Calculated properties

## NbV, (100) thin film, film thickness ~8 Å
GGA-PBE results
remark: doubtful
cell parameter a: 4.284 Å
lattice parameter b: 4.633 Å
average nearest-neighbor distance: 2.576 Å
thickness between the outermost atoms: 6.225 Å

## Zn3InSe3S (P4/mmm)
r²SCAN results
average DOS within approximately ±0.4 eV of the Fermi level: 0.124 states/eV per atom
highest Γ-point phonon frequency of the simulation cell: 264.6 cm⁻¹

## sulphur (S) (P3221, no. 154)
mBJ results
calculated maximum gap around the Fermi energy: 3.281 eV
calculated occupied-unoccupied gap: 3.281 eV
observed: S (native sulfur, Fddd): band gap = 2.6 eV (approximate)

## rock-salt strontia, (0 0 1) slab, thickness t = 7.7 Å
GGA-PBEsol results
ionization potential: 3.65 eV

## cubic aluminum nitride (F-43m, no. 216), Si at the N position, substituted fraction x = 1/27
r²SCAN results
total spin magnetic moment of the cell: 1 Bohr magnetons
maximum atom-resolved spin moment: 0.191 Bohr magnetons

## wolframite-type scandium niobate, neutral Sc antisite on the Nb site, 24-atom simulation cell, with respect to the elemental phases
PET-OMat-S (machine-learned potential) results
defect formation energy: 2.82 eV

## Ta3CN2 (Imm2, no. 44), Si at the C position (site 2 of 2), with 16.7% silicon
GGA-PBEsol results
cell parameter a: 2.989 Å
lattice parameter b: 5.779 Å
c-axis lattice parameter: 15.50 Å
average distance from the dopant site to its 6 nearest neighbors: 2.377 Å
relative change in mean atomic volume: 2.880 %

## K2AuBi (Cmcm, no. 63)
LDA results
volume: 32.3 Å³ per atom

## NiIr3 (Pm-3m, no. 221)
rSCAN results
average DOS within approximately ±0.4 eV of the Fermi level: 0.973 states/eV per atom
spin polarisation near the Fermi level: -10.59 %
maximum atom-resolved spin moment: 0.923 Bohr magnetons

## Ge3C (R3m, no. 160), neutral Ge antisite on the C site, supercell size: 28 atoms
GGA-PBE results
average DOS within approximately ±0.4 eV of the Fermi level: 0.147 states/eV per atom

## ordered W0.5Mo0.5S1.5Te0.5, ultrathin sheet
GGA-PBEsol results
cell parameter a: 3.234 Å
lattice parameter b: 5.553 Å
average nearest-neighbor distance: 2.440 Å
thickness between the outermost atoms: 3.492 Å
mean S–neighbor distance (3 nearest neighbors): 2.400 Å

## B1 zirconium mononitride, P at the N position, substituted fraction x = 1/16
AM05 results
average DOS within approximately ±0.4 eV of the Fermi level: 0.328 states/eV per atom

## Ni5Te8 (P-3m1, no. 164)
GGA-PBEsol results
remark: doubtful: it includes the strain energy of another functional's geometry
ΔE_f: -0.05 eV atom⁻¹

## chalcopyrite copper aluminum sulfide (I-42d, no. 122), (1 1 0) slab, thickness t = 5.7 Å
GGA-PBEsol results
calculated smallest direct gap: 1.342 eV
observed: bulk CuAlS2 (chalcopyrite, I-42d): band gap = 3.49 eV

## quartz (silicon dioxide) (P3221, no. 154), N at the O position, substituted fraction x = 1/18
r²SCAN results
total spin magnetic moment of the cell: 1 Bohr magnetons
maximum atom-resolved spin moment: 0.582 Bohr magnetons

## ordered Mg0.75Zn0.25O (C2/m, no. 12)
HSE results
calculated energy gap: 4.81 eV

## CdNiO2 (P3m1), (11-20) surface, 4.9 Å film
GGA-PBE results
net magnetic moment μ: 0.50 μ_B/atom

## LiH (Fm-3m), (110) surface, 5.7 Å film
GGA-PBE results
surface energy per unit area: 0.70 J m⁻²

## ordered Cd0.2Zn0.8S (R3m, no. 160)
GGA-PBEsol results
hole effective mass m_h* harmonically averaged over directions: 0.511 m0
G_VRH: 28.92 GPa
E_Hill: 76.73 GPa
elastic stiffness c11: 112.7 GPa
elastic stiffness c12: 56.45 GPa

## rock-salt CaSe (Fm-3m), (110) surface, 10.4 Å film
GGA-PBEsol results
surface energy per unit area: 0.89 J m⁻²

## Sr2VO4, (001) thin film, film thickness ~13 Å
LDA results
vacuum work function: 2.13 eV

## Ag2Al3, (001) thin film, thickness ≈ 10 Å, indices referred to the ordered cell
revPBE results
remark: doubtful
average DOS within approximately ±0.2 eV of the Fermi level: 0.405 states/eV per atom

## Ga3Te4 (I41/amd, no. 141), Sn at the Ga position (6-fold site), substituted fraction x = 1/12
GGA-PBE results
cell parameter a: 8.423 Å
c-axis lattice parameter: 11.92 Å
average distance from the dopant site to its 6 nearest neighbors: 3.060 Å
relative change in mean atomic volume: 1.928 %

## ordered Cd0.6Hg0.4Te (Cm, no. 8)
GGA-PBE results
cell parameter a: 8.132 Å
lattice parameter b: 4.696 Å
c-axis lattice parameter: 19.34 Å